Computed values

formula & case & functional & remark & energy relative to AbBcBbA BaAcAaB stacking [meV per unit cell] & interlayer spacing d (between the facing atomic planes) [Å] & potential step (top vacuum minus bottom vacuum) [mV] \\
\hline
an antiparallel bilayer of WSi2N4 on MoSi2N4 midway between AbBcBbA BaAcAaB and AbBcBbA CbBaBbC stacking & sites lettered from the bottom, anions in capitals, strained to a common lattice & DFT-LDA & not checked against measurements & 32.04 & 3.116 & 0.9 \\